DFT results

crystal  method  remark  standard deviation of the (+1/-1) charge transition level over sites [eV]  standard deviation over sites of the transition level ε(+1/-1), including any exothermic hop at each charge [eV]
V_O–H complex with a single H in a-InGaZnO4 (quenched at 270 K/ps)  DD-PBE0  a learned potential made the glass; not checked against measurements; leaves out sites that trap nothing; some of its traps are shallow in r2SCAN, and may ionise in a larger cell  0.39  0.34